Calculated properties

compound	case	theory	remark	core-level Hf 4f7/2 binding energy (from the vacuum level of the adsorbate-free surface, calibrated to one measured line) [eV]
hydroxylated (001) surface of monoclinic HfO<sub>2</sub> with 7.6 bridging OH groups per nm²	surface Hf atom (bonded to 6 O, and to Cl of the adsorbate; 1.1 Å below the adsorbate-free surface's top heavy atom) beside the adsorbed product of the step O-H* + AlCl3 → O-AlCl2* + HCl, at a coverage of 0.95/nm²	HSE06 ΔSCF on r2SCAN+rVV10 geometries	its lab check passed, but had no case like this; its calibration, in a metal, may not carry over; the product may have lower forms; less sure for a transition metal in a compound	21.40